Simulation summary

V2BAs (P6_3/mmc, #194) | PBE | net spin moment 0.00 μB per atom
TiS2 (titanium sulfide) (P2_1/m, #11) | PBE | density ρ 3.46 g/cm³ | energy of cohesion 4.98 eV per atom; vs lab value: TiS2 (P-3m1): density = 3.21 g/cm³ (polycrystal), cohesive energy = 4.94 eV per atom (heats of formation)